{"formula": "H interstitial in amorphous In-Sn-O (In:Sn = 5:1)", "xc": "HSE06", "remark": "a learned potential made the glass; not checked against measurements", "site-to-site spread (SD) of the lowest single-hop O–O proton transfer barrier, q = +1 [eV]": 0.17}
{"formula": "single hydrogen atom at an oxygen vacancy site in amorphous Al-Sn-Zn oxide, cation ratio Al:Sn:Zn = 1:2:4", "xc": "r2SCAN", "remark": "a learned potential made the glass; not checked against measurements", "site-to-site spread (SD) of the lowest single-jump barrier, metal-site H to OH, q = +1 [eV]": 0.34, "lowest single-hop barrier, standard deviation over sites (q = +1, H moves among the metals) [eV]": 0.69}
{"formula": "O-site vacancy in amorphous quaternary In–Si–Zn–O, In:Si:Zn = 3:1:2", "xc": "HSE06", "remark": "a learned potential made the glass; not checked against measurements", "inter-site standard deviation of the lowest single-step vacancy migration energy, charge +2 [eV]": 0.37}
{"formula": "single hydrogen atom at an oxygen vacancy site in amorphous In-Ga-Zn oxide, cation ratio In:Ga:Zn = 1:1:4", "xc": "HISS", "remark": "a learned potential made the glass; not checked against measurements", "site-to-site spread (SD) of the lowest single-jump barrier, metal-site H to OH, q = +1 [eV]": 0.31}
{"formula": "an O vacancy in amorphous In-W oxide (In:W = 5:1)", "xc": "HISS", "remark": "a learned potential made the glass; not checked against measurements", "inter-site standard deviation of the lowest single-step vacancy migration energy, charge +2 [eV]": 0.42}
{"formula": "chlorine substituting for oxygen in amorphous indium gallium zinc oxide (In:Ga:Zn = 5:1:6)", "xc": "HISS", "remark": "a learned potential made the glass; not checked against measurements; a lower hop is often missed; one hop doesn't show how mobile it is; the sites that gave a value needn't be typical", "σ(Em,min) over sites, Cl single hop, q = +1 [eV]": 0.81}
{"formula": "O-site vacancy in amorphous quaternary In–Ga–Zn–O, In:Ga:Zn = 1:4:1", "xc": "HSE06", "remark": "a learned potential made the glass; not checked against measurements", "inter-site standard deviation of the lowest single-step vacancy migration energy, charge +2 [eV]": 0.26}
{"formula": "O_i defect in amorphous In-Ga-Zn oxide, cation ratio In:Ga:Zn = 1:3:6", "xc": "HSE06 (relaxed in HSE06)", "remark": "a learned potential made the glass; not checked against measurements; it may sooner change its charge at some sites; a lower hop is often missed", "standard deviation over sites of the lowest single-hop barrier (charge -2, the spare oxide ion moves on) [eV]": 0.35}
{"formula": "fluorine substituting for oxygen in amorphous indium gallium zinc oxide (In:Ga:Zn = 3:2:1)", "xc": "r2SCAN", "remark": "a learned potential made the glass; not checked against measurements; a lower hop is often missed; one hop doesn't show how mobile it is", "σ(Em,min) over sites, F single hop, q = +1 [eV]": 0.48}
{"formula": "O vacancy in amorphous In2O3 (in cells of 150 atoms)", "xc": "HSE06 (relaxed in HSE06)", "remark": "a learned potential made the glass; not checked against measurements", "inter-site standard deviation of the lowest single-step vacancy migration energy, charge +2 [eV]": 0.32}
{"formula": "doubly H-occupied O vacancy in amorphous gallium zinc oxide (Ga/Zn = 5/1)", "xc": "r2SCAN", "remark": "a learned potential made the glass; not checked against measurements", "site-to-site spread (1σ) in the lowest elementary-step reaction barrier from two metal-coordinated H to H2 at charge 0 [eV]": 0.22}
{"formula": "O_i defect in amorphous In-Ga-Zn oxide, cation ratio In:Ga:Zn = 4:1:1", "xc": "HSE06", "remark": "a learned potential made the glass; not checked against measurements; it may sooner change its charge at most sites; a lower hop is often missed", "standard deviation over sites of the lowest single-hop barrier (charge -2, the spare oxide ion moves on) [eV]": 0.40, "standard deviation over sites of the lowest single-hop barrier (charge 0, the O-O bond passes to another pair of O) [eV]": 0.17}